Within DD-r2SCAN, interstitial N in HfZrO4 (Pc) (net spin 0 μB at charge +1 and 1 μB at charge 0) (remark: a lower electronic state was found; the host also self-traps holes; such values missed their lab check) is found to have a vertical PL energy, valence band hole captured by the defect at q = 0 of 0.66 eV.